Calculated properties

Within DFT-r2SCAN, orthorhombic Ti3CAs in Cmcm, No. 63 is found to have an unscreened Drude plasma energy of 3.05 eV, a minimum unscreened ħω_p over polarizations of 2.37 eV, an energy of the lowest-lying plasmon of 20.22 eV, a solar absorptance αs (opaque) of 47 %, a T_vis of a 10 nm film of 28 % and a hyperbolic window width of 0.00 eV.
orthorhombic ScTiIr in Pnma, No. 62 was studied in DFT-r2SCAN, where its lightness (L*) equals 72, its CIELAB red-green coordinate a* equals 7, its b* equals -3 and its chroma C* equals 7.
monoclinic Co5(TeO3)4Br2 in C2/c, No. 15 was studied in r2SCAN+U+rVV10, where its volume per atom equals 15.5 A^3/atom.
Within DFT-r2SCAN, rhombohedral Ba3GdIrO6 in R-3c, No. 167 is found to have a volume per atom of 16.3 A^3/atom.
Within DFT-r2SCAN, V8N in P42/mnm is found to have a real part of the dielectric function at 633 nm of 0.62 and a dielectric loss factor ε″ at 633 nm wavelength of 26.
monoclinic K3Cd2OsO6 in C2/m, No. 12 was studied in r2SCAN shifted to the HSE06 gap, where its n∞ equals 2.12, its high-frequency dielectric constant equals 4.50, its n at 589 nm equals 2.31, its double refraction at long wavelengths equals 0.314, its birefringence at 589 nm equals 0.553 and its photon energy at which the direct absorption coefficient reaches 1 μm⁻¹ equals 2.56 eV.
PbAlOsO6 in P312 was studied in r2SCAN shifted to the HSE06 gap, where its index of refraction at 589 nm for light polarized perpendicular to the c-axis equals 2.83 and its refractive index along the c axis at 589 nm equals 2.76.
Sc2TiPd5 in Pbam was studied in DFT-r2SCAN, where its per-atom electron population of the occupied Sc(3d) states equals 1.7, its barycentre of the filled part of the Sc 3d band referenced to the Fermi energy equals -2.87 eV, its per-atom electron population of the occupied Ti(3d) states equals 2.7, its barycentre of the filled part of the Ti 3d band referenced to the Fermi energy equals -2.29 eV, its per-atom electron population of the occupied Pd(4d) states equals 9.3 and its barycentre of the filled part of the Pd 4d band referenced to the Fermi energy equals -3.62 eV.
Within r2SCAN shifted to the HSE06 gap, CuInHfSe2S in Cmcm is found to have a calculated absorption threshold measured from the band-gap energy of 0.20 eV, a photon energy at which the direct absorption coefficient reaches 10 μm⁻¹ of 2.40 eV, a direct absorption coefficient at 589 nm of 9.0 per μm and an ideal solar cell efficiency η (thickness L = 0.5 μm, direct absorption) of 28.7 %.
Within DFT-r2SCAN, KCrO3Cl in P21/c is found to have an average atomic basin volume of potassium from Bader analysis of 19.9 Å3, an average atomic basin volume of chromium from Bader analysis of 7.7 Å3, an average atomic basin volume of chlorine from Bader analysis of 33.5 Å3 and an average atomic basin volume of oxygen from Bader analysis of 17.6 Å3.
Within DFT-r2SCAN, Ba3In4Ge2 in C2/m is found to have a Ba 5d contribution to N(EF) in states per eV per Ba atom of 0.48, an In 5s contribution to N(EF) in states per eV per In atom of 0.021, an In 5p contribution to N(EF) in states per eV per In atom of 0.30, a Ge 4s contribution to N(EF) in states per eV per Ge atom of 0.018 and a Ge 4p contribution to N(EF) in states per eV per Ge atom of 0.16.
Within DFT-r2SCAN, Ir2Zn in Cm is found to have an average net Bader charge per Ir atom of -0.30 e and an average net Bader charge per Zn atom of 0.59 e.
cubic Nb6WSn in Pm-3, No. 200 was studied in DFT-r2SCAN, where its imaginary dielectric function ε2 (interband only) at 3 eV equals 17 and its imaginary dielectric function ε2 (interband only) at 5 eV equals 11.
Within DFT-r2SCAN, tetragonal Sr2NiPt3Sn4 in P-4m2, No. 115 is found to have a per-atom electron population of the occupied Sn(5p) states of 3.0 and a barycentre of the filled part of the Sn 5p band referenced to the Fermi energy of -3.20 eV.
orthorhombic KCuHfTe2S in Cmcm, No. 63 was studied in r2SCAN+rVV10, where its magnitude of CQ(Cu) equals 15.0 MHz, its highest pure quadrupole resonance frequency of copper equals 8.22 MHz, its Vzz(Hf) equals -6.39 ×10²¹ V/m², its asymmetry parameter of the electric field gradient at Hf equals 0.01, its magnitude of CQ(Hf) equals 521 MHz and its highest pure quadrupole resonance frequency of hafnium equals 112 MHz.
Within DFT-r2SCAN, monoclinic Ba2ZnF6 in P2_1/c, No. 14 is found to have an energy separation ΔE to the next valence band of 0.00 eV.